## β-Si3N4(0001) slab with 6.0 F and 6.0 NH per nm² on its surface, C atom (in C11H13Hf; bonded to 3 H and Hf) of reacted HfCp2Me2 (split into C11H13FHf (with F from the slab, with no bond to the surface) and CH3 (on Si)), θ = 0.67 nm⁻²
PBEsol ΔSCF on r²SCAN+rVV10 geometries results
remark: its lab check passed, but had no case like this; other products may be lower
BE(C 1s) relative to E_vac of the surface prior to adsorption (single-line experimental calibration): 288.48 eV